HSE predicts that nitrogen incorporated on the sulfur sublattice (N_S) in AGGS (AgGaGeS4) (I-4, No. 82) has a trap level Et − Ev (0/−1) of 1.00 eV and a trap depth Ec − Et (0/−1) of 2.07 eV.

r2SCAN+rVV10 with HSE06 band edges gives interstitial Na in NaSmSe2 (R-3m) (remark: 4f levels left out) a trap level Et − Ev (+1/0) of 2.50 eV and a trap depth Ec − Et (+1/0) of 0.04 eV.

HSE predicts that a silver interstitial (Ag_i) in rhombohedral silver bismuth selenide (R-3m, No. 166) has a trap level Et − Ev (+1/0) of 0.72 eV and a trap depth Ec − Et (+1/0) of 0.00 eV.

r2SCAN with HSE06 band edges gives aluminum incorporated on the hafnium sublattice (Al_Hf) in Hf3GeO8 (P-43m, No. 215) a trap level Et − Ev (0/−1) of 1.34 eV and a trap depth Ec − Et (0/−1) of 4.76 eV.